First-principles data

SCAN gives Sc2InGa4AlAs8 in #6 (remark: doubtful: it includes the strain energy of another functional's geometry) an In3Ga4AlAs8–Sc3Ga4AlAs8 mixing energy (Pm endmembers as reference) of 6.476 meV/atom.